Calculated properties

| compound | system | method | remark | initial-state Zn 1s binding energy relative to the average for zinc in the defect-free film [eV] | initial-state Zn 1s core-level shift (CLS) from the same atom's binding energy in the pristine structure [eV] |
|---|---|---|---|---|---|
| amorphous InGaZnO4 | Zn atom (bonded to 4 O; to 5 O without the defect; 2.58 Å from the defect) at interstitial H (charge -1; as a hydroxyl; nearest metals Zn at 2.6 Å, Ga at 2.7 Å, In at 2.7 Å, Zn at 2.8 Å and Ga at 2.8 Å) | r²SCAN | not checked against measurements; a learned potential made the glass; metals trap two of the electrons, and in HSE06 such forms are almost never as stable as charge +1; without the cell's charged background, about 0.2 eV higher per unit of positive charge; with the core hole its sign may differ | 0.02 | -0.07 |